Simulation summary

When S₃Sb₄Te₃ in No. 8 is calculated with DFT (PBEsol), the lowest optical phonon at the zone centre (negative if imaginary) is 24.64 cm⁻¹.
When AgTi(100) surface in No. 129 (4.3 Å slab) is calculated with DFT (PBE), the density of states within about 0.2 eV of the Fermi level is 1.339 states/eV per atom.